DFT results

Cs2MgFeC6N6 [Fm-3m], Ga atom occupying a C lattice site, sublattice concentration 1/12; MS-B86bl; net μ_spin per cell 1 μB; largest local spin magnetic moment μ_spin 0.544 μB
MgYPd5As2 [P4/mmm]; PBEsol; formation enthalpy -0.7 eV per atom
Fe2CoGe [F-43m], (110) surface, 4.0 Å film; r2SCAN; surface energy 1.8 J/m2
Y3PSe2 [P-3m1], (11-20)-oriented surface, 8.0-Å-thick slab; r2SCAN; work function Φ 2.9 eV
Co2V2O7 [C2/m], (110)-oriented surface, 9.8-Å-thick slab; HSEsol (remark: doubtful: it includes the strain energy of another functional's geometry); surface energy 0.5 J/m2
dehydroxylated pyrophyllite (Al2Si4O11) [P-1], sheet, 2 layers; TASK; ionization potential (IP) 7.3 eV
Ba3Sn2 [P4_32_12], (100)-oriented surface, 6.5-Å-thick slab; PBEsol; surface energy 0.6 J/m2
ScAgZnAl [F-43m]; optPBE-vdW; near-Fermi-level density of states (DOS, window half-width ≈ 0.2 eV) 0.311 states/eV per atom; mean Fermi velocity ⟨v_F⟩ 7.754 10⁵ m/s